First-principles data

We ran r²SCAN+SOC on AlGaMgTe₃Se (space group P1, no. 1) and found that its Seebeck coefficient α (undoped, direction of maximum σ, T = 900 K) is -230 μV K⁻¹, its intrinsic thermopower along the second most conductive direction at 900 K is -421 μV K⁻¹ and its zero-doping Seebeck coefficient at 900 K in the third most conductive principal direction is -814 μV K⁻¹. When In₅As₃Se₃ (space group Pmm2, no. 25) is calculated with r²SCAN+rVV10 and r²SCAN (remark: signs depend on the cell's orientation), the piezoelectric stress coefficient e15 is -0.14 C/m2, the piezoelectric stress coefficient e24 is -0.23 C/m2, the piezoelectric stress coefficient e31 is 0.01 C/m2, the piezoelectric stress coefficient e32 is -0.09 C/m2 and the piezoelectric stress coefficient e33 is -0.03 C/m2. We ran r²SCAN+rVV10 on AgGaTeS (space group Cc) (at 300 K) and found that its cubic force at classical thermal amplitudes (% of harmonic) is 22, its 4ph percentage of the scattering rate of heat-carrying modes is 25 and its coherence contribution to lattice thermal conductivity in percent is 10. When K2Ca(CO3)2 (space group R-3m) is calculated with r2SCAN, the average electronic dielectric constant is 2.50, the average total dielectric constant (electronic + ionic) is 6.6, the average polar phonon energy is 50 meV and the mean energy of the phonon modes ⟨Eph⟩ is 60 meV. When holes in Pt₂KS₃ (space group R3̄m, no. 166) is calculated with HSE06+SOC, the S at carrier concentration 1e+18 cm⁻³ and T = 600 K is 738 μV K⁻¹, the S at carrier concentration 1e+19 cm⁻³ and T = 600 K is 540 μV K⁻¹, the S at carrier concentration 1e+20 cm⁻³ and T = 600 K is 342 μV K⁻¹ and the S at carrier concentration 1e+21 cm⁻³ and T = 600 K is 143 μV K⁻¹. We ran r2SCAN on monoclinic aluminum niobate and found that its one-dimensional rms displacement of Al atoms at 298 K is 0.067 angstrom, its one-dimensional rms displacement of Nb atoms at 298 K is 0.057 angstrom and its one-dimensional rms displacement of O atoms at 298 K is 0.079 angstrom. When FeTlBr₄ (space group Pnna, no. 52) is calculated with r²SCAN+U+rVV10 and HSE06, the maximum polar LO phonon wavenumber is 310 cm⁻¹. When MnPd4 (space group I4/m) is calculated with r2SCAN, the mean Mn on-site force constant is 90 N/m and the mean Pd on-site force constant is 133 N/m. We ran r²SCAN+rVV10 on PtBa₂Se (space group R3̄m, no. 166) and found that its mass-specific isochoric heat capacity at 298 K is 0.179 J/g·K. We ran r2SCAN on WCa₂SrO₆ (space group R3, no. 146) (at a temperature of 300 K) and found that its cutoff frequency for 50% of the phonon heat transport is 53 cm⁻¹ and its cutoff frequency for 90% of the phonon heat transport is 126 cm⁻¹. When Ba4TeSeS2 (space group P2/m) is calculated with r²SCAN+rVV10, the mass-specific isochoric heat capacity at 298 K is 0.237 J/g·K. When Cd₅HgO₆ (space group C2/m, no. 12) is calculated with r2SCAN, the N(EF) including spin-orbit coupling is 0.05 per eV per atom. We ran r2SCAN on WYN₃ (space group R3c, no. 161) (at a temperature of 600 K) and found that its cubic force at classical thermal amplitudes (% of harmonic) is 20, its 4ph percentage of the scattering rate of heat-carrying modes is 8 and its coherence contribution to lattice thermal conductivity in percent is 17. When wurtzite-derived magnesium germanium nitride is calculated with r2SCAN, the a-axis CTE at 300 K is 3.9 ppm/K, the thermal expansion coefficient along the b axis at 300 K is 6.4 ppm/K and the αc(300 K) is 3.3 ppm/K. We ran r²SCAN+U on Ti₂MnSbO₈ (space group Cmmm, no. 65) (at a temperature of 600 K) and found that its κL along a in a single 100 nm grain is 4.2 W/m-K, its lattice contribution to the thermal conductivity along b within one grain of size 100 nm is 3.4 W/m-K and its κL along c in a single 100 nm grain is 5.5 W/m-K. We ran r2SCAN on indium phosphate (space group Pnma, no. 62) (at a temperature of 300 K) and found that its κL along a in a single 100 nm grain is 3.0 W/m-K, its lattice contribution to the thermal conductivity along b within one grain of size 100 nm is 3.1 W/m-K and its κL along c in a single 100 nm grain is 2.5 W/m-K. When GaAuZn₂Te₄ (space group I4̄2m, no. 121) is calculated with r²SCAN+rVV10, the one-dimensional rms displacement of Zn atoms at 298 K is 0.130 angstrom, the one-dimensional rms displacement of Au atoms at 298 K is 0.166 angstrom, the one-dimensional rms displacement of Ga atoms at 298 K is 0.113 angstrom and the one-dimensional rms displacement of Te atoms at 298 K is 0.111 angstrom. When BaMnPO₄F₂ (space group P2₁/c, no. 14) is calculated with r²SCAN+U, the Ba-projected ⟨ωph⟩ is 96 cm⁻¹, the Mn-projected ⟨ωph⟩ is 292 cm⁻¹, the P-projected ⟨ωph⟩ is 630 cm⁻¹, the O-projected ⟨ωph⟩ is 495 cm⁻¹ and the F-projected ⟨ωph⟩ is 280 cm⁻¹. When Co2Si-type distrontium germanide (at a temperature of 600 K) is calculated with r2SCAN, the cubic force at classical thermal amplitudes (% of harmonic) is 26, the 4ph percentage of the scattering rate of heat-carrying modes is 16 and the coherence contribution to lattice thermal conductivity in percent is 34. We ran r²SCAN+SOC on electrons in CdZn4Se4S (space group Imm2) and found that its S at carrier concentration 1e+18 cm⁻³ and T = 300 K is -238 μV K⁻¹, its S at carrier concentration 1e+19 cm⁻³ and T = 300 K is -85 μV K⁻¹ and its S at carrier concentration 1e+20 cm⁻³ and T = 300 K is -23 μV K⁻¹. When holes in strontium magnesium pyrophosphate (space group P2₁/c, no. 14) is calculated with HSE06+SOC (remark: The holes are so heavy that they may hop rather than move in bands, which the calculation assumes), the S at carrier concentration 1e+18 cm⁻³ and T = 300 K is 764 μV K⁻¹, the S at carrier concentration 1e+19 cm⁻³ and T = 300 K is 566 μV K⁻¹, the S at carrier concentration 1e+20 cm⁻³ and T = 300 K is 368 μV K⁻¹ and the S at carrier concentration 1e+21 cm⁻³ and T = 300 K is 171 μV K⁻¹. We ran r²SCAN+rVV10 on HfTeSe (space group C2/m, no. 12) (remark: without LO-TO splitting) and found that its top zone-centre optical mode is 206 cm⁻¹. When luzonite-type In₀.₂₅Ga₀.₇₅As is calculated with r2SCAN, the average total dielectric constant (electronic + ionic) is 14.3, the average polar phonon energy is 33 meV and the mean energy of the phonon modes ⟨Eph⟩ is 21 meV. We ran r2SCAN on Sc₄SbN₃ (space group P6₃/mmc, no. 194) (at a temperature of 300 K) and found that its cubic force at classical thermal amplitudes (% of harmonic) is 13, its 4ph percentage of the scattering rate of heat-carrying modes is 3 and its coherence contribution to lattice thermal conductivity in percent is 2.